DFT results

Zr2Pt2GaSb (I-42d) (1 GPa) was studied in PET-MAD-S 1.6 (machine-learned potential), where its lowest optical phonon at the zone centre (negative if imaginary) equals 92.96 cm⁻¹.
Within PET-OMat-S (machine-learned potential), KRb3Sr4BiAs3 (I4mm) is found to have a highest zone-centre vibration of the computed cell of 154.7 cm⁻¹ and an energy of mixing from KRb3Sr4Bi4 and KRb3Sr4As4 in the I4mm structure of 9.624 meV/atom.
Cu2MnZrTe4 (Fmm2) was studied in hybrid DFT (HSE06), where its electron effective mass equals 0.48 m_e.
Cs3Au2Cl2Br3 (I4/mmm) was studied in MACE-MPA-0 (machine-learned potential), where its volume equals 40 Å³/atom.
ordered Si0.5Sn0.5 (P6_3mc) (-1.5% biaxial strain parallel to (0001)) was studied in r2SCAN+D3(BJ)+SOC, where its energy relative to the unstrained cell equals 6.086 meV/atom and its mean in-plane stress, positive in tension equals -2.480 GPa.
In2Ga2N3As (Pmm2) (+2.4% biaxial strain parallel to (010)) was studied in DFT (r2SCAN) (remark: without LO-TO splitting), where its highest zone-center phonon equals 542 cm-1.
ordered NbW0.5Mo0.5 (Pmmm) was studied in vdW-DF2, where its density of states within about 0.2 eV of the Fermi level equals 0.735 states/eV per atom, its mean Fermi velocity equals 6.362 10⁵ m/s, its shear modulus (Hill average) equals 67.95 GPa, its Young's modulus (Hill average) equals 183.1 GPa, its Poisson's ratio (Hill average) equals 0.347 and its longitudinal speed of sound in a polycrystal equals 5.189 km/s.
Within HISS, Ni2Co3Pd (P-6m2) (remark: doubtful: the run may have ended in a false, metastable or unconverged electronic or spin state) is found to have a density of states within about 0.2 eV of the Fermi level of 0.325 states/eV per atom, a spin polarisation near the Fermi level of -24.89 % and a largest spin moment on one atom of 2.147 μB.
Within r2SCAN+D3(BJ), In3AlS6 (Cm) (at 4 GPa) is found to have a volume of 21 Å³/atom.
L21 MnCo2Al was studied in OFR2, where its density of states within about 0.2 eV of the Fermi level equals 0.500 states/eV per atom, its mean Fermi velocity equals 1.784 10⁵ m/s, its spin polarisation near the Fermi level equals 81.36 % and its largest spin moment on one atom equals 2.672 μB.
LiZrRhPb (F-43m) was studied in PET-OMAD-S+D3(BJ) (machine-learned potential), where its shear modulus (Hill average) equals 57.62 GPa, its Young's modulus (Hill average) equals 151.4 GPa, its elastic constant C11 equals 181.3 GPa, its elastic constant C12 equals 112.1 GPa, its elastic constant C44 equals 81.07 GPa and its Poisson's ratio (Hill average) equals 0.313.
Within DFT-PBEsol, Ga3AlSbAs3 (Pmm2) is found to have a volume of 24 Å³/atom.